Simulation summary

HfWO₄ [Pc], -1.6% biaxial strain in the (010) plane by PBE -> average volume per atom 11.0 Å³/atom
FeCo₂Pt₃Ni₂ [P4mm] by WC -> net magnetization 1.07 μ_B/atom
In₃PAsSb [P3m1] by PBEsol -> density ρ 5.405 g/cc, average distance from each atom to its closest neighbor 2.626 Å, lattice constant a 4.355 Å, c lattice constant 10.70 Å, average distance from the In site to its 4 nearest neighbors 2.673 Å
trigonal Se [P3₂21] by LDA -> CBM effective mass 0.23 m_e